First-principles data

When HgSeTeZn (P3m1) is calculated with DFT-LDA, the enthalpy of formation is -0.33 eV atom⁻¹.
When AsCaLi2P (I4mm) is calculated with PET-MAD-S 1.6 (machine-learned potential), the enthalpy of formation is -0.99 eV atom⁻¹.
When HfMnSe4 (C2/m) is calculated with rVV10, the enthalpy of formation is -0.81 eV atom⁻¹.
We ran r²SCAN-L on InGaB2As4 (Cm) and found that its enthalpy of formation is -0.03 eV atom⁻¹.
We ran RPA@r²SCAN on Ce2Co2GeH2Sn (P4mm) (remark: doubtful: it includes the strain energy of another functional's geometry) and found that its enthalpy of formation is -0.54 eV atom⁻¹.
We ran WC on CoMn (P4/mmm) (remark: not the ground state; doubtful: it includes the strain energy of another functional's geometry) and found that its enthalpy of formation is 0.00 eV atom⁻¹.
We ran optPBE-vdW on Au2Cu2In3 (C2/m) (remark: doubtful: it includes the strain energy of another functional's geometry) and found that its enthalpy of formation is 0.00 eV atom⁻¹.
In the lab, HgTe (cubic, F-43m) shows a formation enthalpy of -32.2 kJ/mol (298 K). When wurtzite mercuric telluride is calculated with HSE06 hybrid DFT (remark: doubtful: it includes the strain energy of another functional's geometry), the enthalpy of formation is -0.27 eV atom⁻¹.
We ran r2SCAN meta-GGA on AuCaIr (Imma) and found that its enthalpy of formation is -0.53 eV atom⁻¹.
We ran r2SCAN meta-GGA on Na3Nb2S11 (C2/c) (remark: doubtful: it includes the strain energy of another functional's geometry) and found that its enthalpy of formation is -0.90 eV atom⁻¹.
Measurements on ZrO2 (phase not stated) find a formation enthalpy of -1095 kJ/mol (298 K). When ZrO2 (Pca21) is calculated with DFT (PBEsol), the enthalpy of formation is -3.55 eV atom⁻¹.
We ran MACE-MPA-0 (machine-learned potential) on Co5Mo2Pt (Amm2) and found that its enthalpy of formation is -0.07 eV atom⁻¹.
When Se3TeTiZr (Cm) is calculated with r²SCAN-L (remark: doubtful: it includes the strain energy of another functional's geometry), the enthalpy of formation is -1.24 eV atom⁻¹.
When CuO3Pt (Cmmm) is calculated with DFT-LDA (remark: doubtful: it includes the strain energy of another functional's geometry), the enthalpy of formation is -0.82 eV atom⁻¹.
We ran rVV10 on C18H14O2Se2 (P-1) and found that its enthalpy of formation is -0.08 eV atom⁻¹.
We ran r2SCAN meta-GGA on Mg2O3V (Immm) and found that its enthalpy of formation is -2.77 eV atom⁻¹.
When In2Ta3Zr3 (I4mm) is calculated with SOGGA, the enthalpy of formation is -0.13 eV atom⁻¹.
We ran r2SCAN meta-GGA on CaZn5As4 (P-3m1) and found that its enthalpy of formation is -0.45 eV atom⁻¹.
We ran MACE-MPA-0 (machine-learned potential) on BaCa3Pd6Cu2 (R3m) and found that its enthalpy of formation is -0.57 eV atom⁻¹.
When NbTa2Te4 (Pm) is calculated with r2SCAN meta-GGA, the enthalpy of formation is -0.42 eV atom⁻¹.
When Cd2STe4Zn3 (R3m) is calculated with vdW-DF2 (remark: doubtful: it includes the strain energy of another functional's geometry), the enthalpy of formation is -0.46 eV atom⁻¹.
When Ir5Ti (F-43m) is calculated with DFT (PBEsol), the enthalpy of formation is 0.16 eV atom⁻¹.
We ran DFT (PBEsol) on germanium ditelluride (GeTe2) (P4_12_12) and found that its enthalpy of formation is 0.08 eV atom⁻¹.
When Ca2AuO2I (R-3m) is calculated with DFT (PBEsol), the enthalpy of formation is -2.00 eV atom⁻¹.
When CoCu3Pt4 (I4/mmm) is calculated with HSE06 hybrid DFT (remark: doubtful: it includes the strain energy of another functional's geometry), the enthalpy of formation is -0.25 eV atom⁻¹.
We ran r²SCAN+SOC on Ru7Ga3 (C2/m) (remark: doubtful: it includes the strain energy of another functional's geometry) and found that its enthalpy of formation is -0.02 eV atom⁻¹.
We ran PET-MAD-S 1.6 (machine-learned potential) on Se8W5 (C2/m) and found that its enthalpy of formation is -0.38 eV atom⁻¹.
We ran PET-OMAD-S (machine-learned potential) on LiAg3C4N4S4 (P1) and found that its enthalpy of formation is 0.12 eV atom⁻¹.
When Au4CaPt2 (I4/mmm) is calculated with PET-OMAD-S (machine-learned potential), the enthalpy of formation is -0.36 eV atom⁻¹.
We ran DFT (PBEsol) on AgAu2Cu2In2 (C2/m) and found that its enthalpy of formation is -0.07 eV atom⁻¹.
When AsP3Si2Zn2 (C2) is calculated with HSE06 hybrid DFT, the enthalpy of formation is -0.36 eV atom⁻¹.
When Co5Rh4 (I4/mmm) is calculated with PET-OMat-S (machine-learned potential), the enthalpy of formation is 0.05 eV atom⁻¹.